DFT results

compound & symmetry & functional & result \\
\hline
orthorhombic OsLuH₅ & Cmcm & r2SCAN shifted to the HSE06 gap & long-wavelength refractive index 2.73; high-frequency relative permittivity 7.46; index of refraction at 589 nm 2.95; optical anisotropy Δn in the long-wavelength limit 0.264; optical birefringence at 589 nm 0.482; direct-transition absorption onset at α = 1 × 10⁴ cm⁻¹ 2.67 eV \\
K$_{4}$HgBi$_{2}$ & R-3m & r2SCAN shifted to the HSE06 gap+SOC & long-wavelength refractive index 2.64; high-frequency relative permittivity 6.97; index of refraction at 589 nm 3.13; optical anisotropy Δn in the long-wavelength limit 0.913; optical birefringence at 589 nm 1.718; direct-transition absorption onset at α = 1 × 10⁴ cm⁻¹ 1.11 eV \\
C$_{6}$H$_{10}$N$_{2}$O$_{4}$ & Ibam & r2SCAN+rVV10 shifted to the HSE06 gap & long-wavelength refractive index 1.94; high-frequency relative permittivity 3.75; index of refraction at 589 nm 2.13; optical anisotropy Δn in the long-wavelength limit 0.521; optical birefringence at 589 nm 0.526; direct-transition absorption onset at α = 1 × 10⁴ cm⁻¹ 2.40 eV \\
CsPrCdTe3 & Cmcm & r2SCAN+rVV10 shifted to the HSE06 gap & long-wavelength refractive index 2.54; high-frequency relative permittivity 6.46; index of refraction at 589 nm 2.86; optical anisotropy Δn in the long-wavelength limit 0.145; optical birefringence at 589 nm 0.298; direct-transition absorption onset at α = 1 × 10⁴ cm⁻¹ 2.31 eV \\
TlIF$_{4}$ & C2/c & r2SCAN shifted to the HSE06 gap & long-wavelength refractive index 1.73; high-frequency relative permittivity 2.99; index of refraction at 589 nm 1.77; optical anisotropy Δn in the long-wavelength limit 0.152; optical birefringence at 589 nm 0.165; Abbe number (ν$_{d}$) 26 \\
BaAgNbS$_{4}$ & P2$_{1}$/m & r2SCAN+rVV10 shifted to the HSE06 gap & long-wavelength refractive index 2.51; high-frequency relative permittivity 6.31; index of refraction at 589 nm 2.75; optical anisotropy Δn in the long-wavelength limit 0.152; optical birefringence at 589 nm 0.208; Abbe number (ν$_{d}$) 6.4 \\
SrCaAgSb & F-43m & r2SCAN+rVV10 shifted to the HSE06 gap & long-wavelength refractive index 7.16; high-frequency relative permittivity 51.2; index of refraction at 589 nm 2.68; direct-transition absorption onset at α = 1 × 10⁴ cm⁻¹ 0.26 eV; calculated absorption onset relative to the band gap 0.07 eV; direct-transition absorption onset at α = 10 × 10⁴ cm⁻¹ 0.47 eV \\
Sr$_{2}$SbI & R-3m & r2SCAN+rVV10 shifted to the HSE06 gap & long-wavelength refractive index 2.44; high-frequency relative permittivity 5.94; index of refraction at 589 nm 2.97; optical anisotropy Δn in the long-wavelength limit 0.033; optical birefringence at 589 nm 0.263; direct-transition absorption onset at α = 1 × 10⁴ cm⁻¹ 2.02 eV \\